Simulation summary

According to r2SCAN meta-GGA, CsSi(P2O7)F in P21 has a conduction-band effective mass of 0.54 m₀.

According to r2SCAN meta-GGA, Na2PdH6 in Fm-3m has a conduction-band effective mass of 0.44 m₀.

At the r2SCAN+U level, Mg<sub>2</sub>FeNb<sub>2</sub>O<sub>8</sub> in #15 shows a conduction-band effective mass of 3.40 m₀.

According to r2SCAN meta-GGA, CsSiB<sub>3</sub>O<sub>7</sub> in #33 has a conduction-band effective mass of 0.53 m₀.

At the r2SCAN+rVV10 level, C<sub>6</sub>H<sub>10</sub>N<sub>8</sub>S<sub>2</sub> in #15 shows a conduction-band effective mass of 4.90 m₀.

According to r2SCAN+rVV10, K<sub>3</sub>Ho<sub>3</sub>PaS<sub>8</sub> in #166 has a conduction-band effective mass of 0.85 m₀.

According to r2SCAN+U, CdZnNi<sub>2</sub>F<sub>8</sub> in #65 has a conduction-band effective mass of 0.49 m₀.

At the r2SCAN+U+rVV10 level, TiCl3 in C2/m shows a conduction-band effective mass of 13.00 m₀.

According to r2SCAN+rVV10, C<sub>20</sub>H<sub>18</sub>N<sub>4</sub>O<sub>4</sub> in #2 has a conduction-band effective mass of 1.70 m₀.

At the r2SCAN meta-GGA level, Cs<sub>4</sub>KPu<sub>3</sub>O<sub>12</sub> in #71 shows a conduction-band effective mass of 2.90 m₀.

According to r2SCAN meta-GGA, SrLaAgS<sub>3</sub> in #62 has a conduction-band effective mass of 1.40 m₀.

At the r2SCAN+U level, KMnP<sub>3</sub>O<sub>9</sub> in #146 shows a conduction-band effective mass of 0.56 m₀.